First-principles data

1. NbPd4 (space group I4/m), neutral Nb vacancy, 40-atom cell, Nb-rich: r²SCAN+SOC (remark: doubtful: it includes the strain energy of another functional's geometry) defect formation energy 3.13 eV
2. Ga5FeRu4 (space group P4/mmm): HSE density of electronic states g(E) within roughly 0.2 eV on either side of the Fermi level 0.341 states/eV per atom, DOS spin polarization near E_F -18.66 %, largest local spin magnetic moment μ_spin 2.598 Bohr magnetons
3. Ga2In2S5Se (space group C2), neutral V_{S} center (site 1 of 3), 30-atom simulation cell, with respect to the elemental phases: GGA-PBEsol defect formation energy 1.32 eV
4. ZnSr2PAs(100) slab (space group Cmc21), 8.4 Å thick film: HSE VBM depth below vacuum 3.41 eV
5. Ni3Pt3Ir (space group R-3): r²SCAN density of electronic states g(E) within roughly 0.4 eV on either side of the Fermi level 1.139 states/eV per atom, DOS spin polarization near E_F -34.46 %, largest local spin magnetic moment μ_spin 0.924 Bohr magnetons
6. YAg5 (space group F-43m), neutral Y vacancy, 24-atom cell, Ag-rich: GGA-PBEsol defect formation energy 2.09 eV
7. Au4Nb(101) slab (space group I4/mmm), 5.7 Å thick film: HSE WF 4.68 eV
8. AlAgYCa (space group F-43m), neutral V_{Ag} center, periodic cell with 32 atoms: GGA-PBEsol density of electronic states g(E) within roughly 0.4 eV on either side of the Fermi level 0.639 states/eV per atom